First-principles data

We ran r2SCAN meta-GGA on Cs6TlMnO6 (P21/m) and found that its density is 5.00 g/cm³, its energy above competing phases is 18 meV/atom and its cohesive energy is 3.43 eV/atom.

We ran r2SCAN+rVV10 on SnGeSeS (#26) and found that its density is 5.21 g/cm³, its energy above competing phases is 41 meV/atom and its cohesive energy is 3.67 eV/atom.

When Ti6CN5 (C2/m) is calculated with r2SCAN meta-GGA, the density is 5.33 g/cm³, the energy above competing phases is -6 meV/atom, the cohesive energy is 6.78 eV/atom and the states at Fermi level is 0.34 per eV per atom.

We ran r2SCAN meta-GGA on In₂Zn₂Ca (#139) and found that its density is 5.97 g/cm³, its energy above competing phases is 43 meV/atom, its cohesive energy is 2.31 eV/atom and its states at Fermi level is 0.36 per eV per atom.

We ran r2SCAN+U on NiCsO₂ (#177) and found that its density is 4.69 g/cm³ and its energy above competing phases is 103 meV/atom.

When TlGeAs (#164) is calculated with r2SCAN+rVV10, the density is 7.64 g/cm³, the energy above competing phases is 59 meV/atom, the cohesive energy is 3.14 eV/atom and the states at Fermi level is 0.30 per eV per atom.

We ran r2SCAN+rVV10 on WSb₂O₈ (#7) and found that its density is 7.21 g/cm³, its energy above competing phases is 16 meV/atom and its cohesive energy is 5.13 eV/atom.

When bismuth(III) chloride (BiCl₃) (#167) is calculated with r2SCAN meta-GGA, the density is 4.39 g/cm³ and the energy above competing phases is 9 meV/atom. When BiCl3 (phase not stated) is measured, the density is 4.7 g/cm³ (298 K).

When ordered Cd₀.₂Zn₀.₈O (#115) is calculated with HSE06 hybrid DFT, the density is 5.93 g/cm³ and the energy above competing phases is 28 meV/atom.

We ran r2SCAN meta-GGA on ordered W₀.₅Mo₀.₅O₃ (#7) and found that its density is 5.91 g/cm³, its energy above competing phases is 4 meV/atom and its cohesive energy is 6.02 eV/atom.

We ran r2SCAN+rVV10 on NaLi3Ag2Sb2 (P-4m2) and found that its density is 5.56 g/cm³, its energy above competing phases is 14 meV/atom and its cohesive energy is 2.70 eV/atom.

We ran r2SCAN meta-GGA on RhLi₂H₃ (#65) and found that its density is 4.54 g/cm³, its energy above competing phases is 77 meV/atom, its cohesive energy is 2.97 eV/atom and its states at Fermi level is 0.13 per eV per atom.

We ran r2SCAN+rVV10 on ordered GaSe₀.₇₅S₀.₂₅ (#194) and found that its density is 4.77 g/cm³, its energy above competing phases is 4 meV/atom and its cohesive energy is 3.61 eV/atom.

When Be₃Cu₂Te₄ (#6) is calculated with r2SCAN+rVV10, the density is 5.71 g/cm³ and the cohesive energy is 3.57 eV/atom.

When CdMg₂As₂ (#164) is calculated with r2SCAN+rVV10, the density is 4.75 g/cm³, the energy above competing phases is 59 meV/atom and the cohesive energy is 2.73 eV/atom.

We ran r2SCAN+rVV10 on La2SnSe (P4/mmm) and found that its density is 6.17 g/cm³, its energy above competing phases is 20 meV/atom, its cohesive energy is 5.23 eV/atom and its states at Fermi level is 0.20 per eV per atom.

We ran r2SCAN+rVV10 on AuKH₃ (#139) and found that its density is 5.76 g/cm³, its energy above competing phases is 4 meV/atom and its cohesive energy is 2.58 eV/atom.

We ran r2SCAN meta-GGA on strontium metatantalate (SrTa₂O₆) (#62) and found that its density is 7.64 g/cm³, its energy above competing phases is -30 meV/atom and its cohesive energy is 7.16 eV/atom.

We ran r2SCAN meta-GGA on Sc3Se4 (R-3m) and found that its density is 4.52 g/cm³, its energy above competing phases is 99 meV/atom, its cohesive energy is 5.04 eV/atom and its states at Fermi level is 0.31 per eV per atom.

We ran r2SCAN+U on TaTi₆FeO₁₆ (#12) and found that its density is 5.08 g/cm³ and its energy above competing phases is 15 meV/atom.

We ran r2SCAN meta-GGA on half-Heusler BiCoHf (#216) and found that its density is 12.74 g/cm³, its energy above competing phases is -47 meV/atom and its cohesive energy is 4.78 eV/atom.

When Hf4Ni3CuSn4 (P-43m) is calculated with r2SCAN meta-GGA, the density is 10.50 g/cm³, the energy above competing phases is 12 meV/atom, the cohesive energy is 5.28 eV/atom and the states at Fermi level is 0.26 per eV per atom.

When Hg₃S₂O₇ (#5) is calculated with r2SCAN+D4, the density is 5.97 g/cm³ and the energy above competing phases is 57 meV/atom.

We ran r2SCAN+rVV10 on IrVGe (#216) and found that its density is 10.85 g/cm³, its energy above competing phases is -87 meV/atom and its cohesive energy is 6.07 eV/atom.